Calculated properties

According to PET-OMAD-S (machine-learned potential), Y6Rh4Zn3Au3 (Amm2) has an average volume per atom of 19.9 Å³ per atom.
According to r2SCAN+SOC, the (001) surface of TiTaGe (I4/mmm) (14.1 Å film) has a surface energy of 1.50 J m⁻².
At the EAM (force field) level, Co5Pt6Cu (Cmmm, #65) shows an average volume per atom of 12.9 Å³ per atom.
According to HISS, RhBr3 (C2/m) (remark: doubtful) has a direction-averaged hole mass m_h (harmonic mean) of 2.272 m_0.
At the MS2 level, ZnSiO3 (R3c) (remark: doubtful: it includes the strain energy of another functional's geometry) shows a ΔH_f of -2.00 eV atom⁻¹. In experiments on ZnSiO3 (phase not stated), the formation enthalpy is -1260 kJ/mol (298 K).
At the DFT (PBEsol) level, In2Cu2Sn (C2/c, #15) shows a θ_D from elastic constants of 232.3 K.
According to r2SCAN meta-GGA, the (11-20) surface of TiTaNb2C3 (R3m, #160) (thickness t = 7.8 Å) has a surface energy of 3.40 J m⁻².
At the r2SCAN+SOC level, a neutral vanadium-on-gallium antisite defect in V5Ga2C3 (R-3m, #166) (40-atom supercell, elemental reference states) (remark: doubtful: it includes the strain energy of another functional's geometry) shows a ΔE_f of 1.03 eV.
At the MS-PBEl level, K4Pt2TeSe3 (Cm) (remark: doubtful) shows an electron effective mass m* of 0.49 m_0.
At the r2SCAN+rVV10 level, the neutral O_i defect in Co5Se8 (I-4m2, #119) (26-atom simulation cell) shows a near-Fermi-level density of states (DOS, window half-width ≈ 0.4 eV) of 0.586 states/eV per atom.
At the HSE12s level, the (1 0 0) surface of LaZn5Ga2 (Immm, #71) (thickness t = 10.1 Å) shows a vacuum work function of 4.14 eV.
According to EV93, the (11-20) surface of La2RhAs2 (P63/mmc, #194) (thickness t = 6.4 Å) has a near-Fermi-level density of states (DOS, window half-width ≈ 0.2 eV) of 0.855 states/eV per atom.